DFT results

| compound | space group | case | theory | remark | result |
|---|---|---|---|---|---|
| hydrogenated amorphous SiC with 42 atomic percent hydrogen (simulated as Si₄₀C₄₄H₆₀) | - | reaction Si-CH3 + H2O → Si-OH + CH4 of one molecule with one Si-CH3 bond, mean over 3 typical bonds | r2SCAN+rVV10 | this method missed its lab check on reaction energies; the glass is a bond-switching model | final-state energy relative to the free reactant molecule and pristine glass (by-product in the gas phase, negative if exoergic) -1.30 eV |
| amorphous SiO₂ bearing 4.1 silicon-bound CH₃ groups per square nanometer | - | Cl atom (bonded to Hf; Cl-Hf 2.40 Å; one of 2 alike) of intact adsorbed HfCl4, coverage 0.69 per nm² | HSE06 ΔSCF on r2SCAN+rVV10 geometries | its lab check passed, but had no case like this; one small patch, and a learned potential made the glass; at best metastable, as a reacted form is lower | binding energy Eb of the chlorine 2p3/2 level with respect to the vacuum level of the surface without adsorbates (calibrated to one measured line) 203.20 eV |
| hydroxylated monoclinic ZrO2(-111), with 4.5 bridging OH per nm² | - | reaction O-H* + Si(nPr)(OMe)3 → O-Si(nPr)(OMe)2* + MeOH (Si(nPr)(OMe)3 = trimethoxy(propyl)silane), 1.33 nm² cell | rev-vdW-DF2//r2SCAN+rVV10 | r2SCAN+rVV10 missed its lab check on barriers | saddle-point energy relative to the isolated reactants -1.41 eV |
| 4H-SiC | P6₃mc | fluorine-for-carbon substitution next to a silicon monovacancy, 4H polytype, charge -1, Cs symmetry | HSE06 at r2SCAN's lattice | - | ⟨d(F–Si)⟩ over 2 Si neighbors of the defect F 1.906 Å |
| zero-bias MIM junction of FE Hf₀.₅Zr₀.₅O₂(111) (Pca2_1) with Ru(0001) on both sides | - | 6 cation planes thick, ordered alloy, hcp Ru strained to fit the film, abrupt single-domain model, polarization counted from cubic fluorite, with Ta in place of all the outermost cations and 1/2 O added for each outermost cation at its top interface | PBEsol on r2SCAN+rVV10 geometries | not checked against measurements | polarisation-induced change in mean electron barrier Δφn (both interfaces, up state minus down state) -0.11 eV; energy of the up-polarized state relative to the down-polarized state -0.48 J m-2 |
| amorphous InGaZnO4 of low density (5.24 g/cm³) | - | O atom (bonded to 2 In and 1 Ga; 1.78 Å from the defect) at interstitial H (charge +1; as a hydroxyl; nearest metals In at 2.6 Å, In at 2.6 Å, In at 2.9 Å, Ga at 3.1 Å and In at 3.1 Å) | LAK on r2SCAN geometries | such values missed their lab check; a learned potential made the glass | ¹⁷O quadrupolar coupling constant C_Q 3.23 MHz |
| (2×1)-reconstructed Si(100) surface with one Si–OH and one Si–H per dimer, all Si–OH on the same side of the row | - | Si atom (in a molecule with no bond to the surface; bonded to N and 3 C) of intact adsorbed SiMe3(NMe2), coverage 0.85 per nm² | HSE06 ΔSCF on r2SCAN+rVV10 geometries | not checked against measurements | Si 2p3/2 XPS chemical shift vs. Si bonded to N and 3 C in gas-phase DMATMS -0.41 eV |
| clean (100) surface of TiN | - | reaction Ru(dmbd)(CO)3 → Ru(CO)3* + dmbd* (Ru(dmbd)(CO)3 = tricarbonyl(2,3-dimethylbutadiene)ruthenium) at a full inhibitor layer of acetylacetone (enol) (bound by Hacac → C5H7O2* + ½ H2; 3.4 per nm²), 1.78 nm² cell, gas at 10 Pa | transition-state theory on r2SCAN+rVV10 | not checked against measurements; from a constrained structure, not a true saddle; its electronic state is in doubt; the final products' energy is unknown; with estimated vibrations | log10(net TOF / s⁻¹) at 150 °C, without competing reactions -72.0; log10(net TOF / s⁻¹) at 250 °C, without competing reactions -58.9; log10(net TOF / s⁻¹) at 350 °C, without competing reactions -50.0 |
| gas-phase ion-pair formation e⁻ + acac → CH3CCHC(O)CH3⁺ + O⁻ + e⁻ | - | parent molecule: the neutral radical of the acetylacetonato ligand | B2GP-PLYP-D3(BJ)//ωB97X-D3(BJ) | not checked against measurements | thermochemical threshold Eth(0 K) 11.40 eV |
| asymmetric (5̄ 3̄ 4)/(3̄ 2 1) boundary between θ-CuAl₂ grains misoriented by 31° with oxygen in interstitial boundary sites | - | site ranked 80 of 88 from the most stable by a learned potential, 0.91 solute atoms per nm² | r2SCAN + Landauer transport | this method missed its lab check on pure metals' clean boundaries | segregation-induced change in GB specific resistance 0.072 fΩ m²; specific resistance (resistance × area) 1.07 fΩ m²; ⟨R⟩ for electrons impinging from the (5̄ 3̄ 4) grain 51.1 %; ⟨R⟩ for electrons impinging from the (3̄ 2 1) grain 49.6 %; Landauer–Büttiker conductance per unit area 0.4702 ×10¹⁵ S/m² |
| single gas-phase pair of neutral K and V atoms | - | lowest electronic state found, relative to the separate atoms | scalar-relativistic Hartree-Fock | not checked against measurements | potential energy of interaction with the atoms 0.5 Å apart 902.6 eV; potential energy of interaction with the atoms 0.6 Å apart 536.0 eV; potential energy of interaction with the atoms 0.7 Å apart 321.3 eV; potential energy of interaction with the atoms 0.8 Å apart 195.2 eV; potential energy of interaction with the atoms 0.9 Å apart 125.7 eV; potential energy of interaction with the atoms 1 Å apart 85.86 eV |
| SiCl4 adsorbed on hydroxylated α-Al2O3(0001), with 5.1 terminal OH and 5.1 bridging OH per nm² | - | coverage 0.73 per nm², intact | r2SCAN+rVV10 | not checked against measurements; at best metastable, as a reacted form is lower in r2SCAN+rVV10 | ΔE_ads (negative means binding) -0.41 eV |